First-principles data

amorphous In-Ga-Zn oxide (In:Ga:Zn = 2:1:2), O atom (neighbours Zn at 1.94 Å (which has 4 O), Zn at 1.95 Å (5 O), Zn at 1.96 Å (4 O), Zn at 2.02 Å (4 O)), defect-free, quenched sample 5, 1 eV broadening, energy scale calibrated to ZnO's measured peak; LAK with a full core hole on r2SCAN geometries (remark: not checked against measurements; a learned potential made the glass); O K-edge XAS peak cross-section (1st of 2 peaks) 1.22 Mb; O K-edge absorption cross section at the 2nd of 2 peaks 0.42 Mb
C (Fd-3m), As on C's site next to Be on C's site, charge 0, spin 1/2, about C3v symmetry, nucleus: C with 3 C at 1.52 Å and 1 As at 1.80 Å, 1.8 Å from the atom with the most spin, mean of 3 alike; HSE06; principal ¹³C hyperfine coupling constant of smallest magnitude 4.27 MHz; principal ¹³C hyperfine coupling constant of intermediate magnitude 4.56 MHz; largest-magnitude principal value of the ¹³C hyperfine tensor 12.9 MHz; core polarisation term of the ¹³C isotropic HFCC -2.17 MHz
the gas-phase abstraction Ga(C2H5)3 + CH3 → Ga(CH3CH)(C2H5)2 + CH4; transition-state theory with Eckart tunneling on PW6B95-D3(BJ)//ωB97X-D3(BJ); log10 rate constant (cm3 molecule-1 s-1, 100 °C, high-P limit) -16.0; log10 rate constant (cm3 molecule-1 s-1, 200 °C, high-P limit) -15.3; log10 rate constant (cm3 molecule-1 s-1, 300 °C, high-P limit) -14.8; log10 rate constant (cm3 molecule-1 s-1, 400 °C, high-P limit) -14.5
substitutionally Sb-doped MgZnO2 (Pmc21, 6.25% of Mg sites, 1.3×10²¹ cm⁻³), ordered alloy, periodic array of neutral dopants, at the undoped r2SCAN lattice, site symmetry m, no spin-orbit coupling; LAK on r2SCAN geometries (remark: not checked against measurements; another form is close in energy, and other methods may prefer it); Fermi level relative to the conduction band minimum in the rigid-band model of the undoped host with the same number of electrons 1.084 eV; g(E_F) of the undoped host in the rigid-band model at equal electron concentration 2.3e+21 per eV per cm³
vacancy-compensated Sc-doped Pca2₁ HfO2, Sc on 12.5% of cation sites and vacancies on 3.12% of O sites, (001) film at +2% biaxial strain, one quasi-random Hf28Sc4O62 cell, uniform polarization reversal with oxygen crossing the cation planes, through Pbcm; r²SCAN (remark: not checked against measurements; includes an atom's hop to another site); ferroelectric switching barrier 176.6 meV per formula unit; total energy change on polarization reversal with the dopant configuration frozen 12.5 meV per formula unit; switched charge density along c divided by two (P_s) 70.9 μC/cm2
a-InZnO (In:Zn = 1:1), Zn atom (bonded to 4 O; 3.26 Å from the defect) at an O vacancy holding two H (charge 0; as two H on metals; the missing O was bonded to 3 In; nearest metals In at 1.9 Å, In at 2.3 Å, In at 2.4 Å, Zn at 3.2 Å and Zn at 3.3 Å); r²SCAN (remark: such values missed their lab check; a learned potential made the glass; includes a lasting rearrangement of the glass); QCC C_Q for Zn-67 21.3 MHz; η (EFG) 0.76
clean (100)-oriented TiN surface, Si atom (in Cl2Si; bonded to 2 Cl, and to N and Ti of the surface) of the adsorbed product of the step SiCl3* → SiCl2* + Cl* (earlier: Si2Cl6 dissociates at its bond to SiCl3; SiCl3 = trichlorosilyl), coverage 0.86 per nm²; r2SCAN ΔSCF on r2SCAN+rVV10 geometries (remark: its lab check passed, but had no case like this; the program warned about the relaxation's electronic state; the product may have lower forms); E_B(Si 2p3/2) (E_F = 0, calibrated to one experimental line) 101.14 eV
gas-phase reaction MoOCl4 + SiCl(OSiH3)3 → Mo(OSi(OSiH3)3)Cl5, second reactant: a molecular model of a chloride; surface modeled: silica; transition-state theory with Eckart tunneling on ωB97M-V//ωB97X-D3(BJ) (remark: not checked against measurements); log10 rate constant (cm3 molecule-1 s-1, 100 °C, high-P limit) -34.6; log10 rate constant (cm3 molecule-1 s-1, 200 °C, high-P limit) -30.9; log10 rate constant (cm3 molecule-1 s-1, 300 °C, high-P limit) -28.4; log10 rate constant (cm3 molecule-1 s-1, 400 °C, high-P limit) -26.6